Simulation summary

Compound, Space group, Method, Remark, Result
W2Mo2P3Te2, R3m, r2SCAN+D4, -, energy above competing phases 60 meV/atom; states at Fermi level 0.28 per eV per atom
Ge5Si, Pbam, r2SCAN, -, energy above competing phases 41 meV/atom
NaSrMg, P3m1, r2SCAN, -, energy above competing phases 36 meV/atom; states at Fermi level 0.63 per eV per atom
WMoN, P4/nmm, r2SCAN, with spin-orbit coupling, energy above competing phases 95 meV/atom
Hf6WO6N6, R-3, r2SCAN, -, energy above competing phases 71 meV/atom
CaDyTiNbO4N2, Pc, r2SCAN, -, energy above competing phases 40 meV/atom
Zn9Ga4Te11, Pm, r2SCAN, -, energy above competing phases 21 meV/atom
PbSn2TeSe2, Pnma, r2SCAN+rVV10, -, energy above competing phases 28 meV/atom
Al7Sn2GeSiSb7, P3m1, r2SCAN+rVV10, -, energy above competing phases 29 meV/atom; cohesive energy 3.58 eV/atom
TlNbO2F2, Pc, r2SCAN+rVV10, -, energy above competing phases -7 meV/atom
Sc10O6Se9, C2/m, r2SCAN+rVV10, -, energy above competing phases 43 meV/atom
Zr2NbC3, P63/mmc, r2SCAN, -, energy above competing phases 45 meV/atom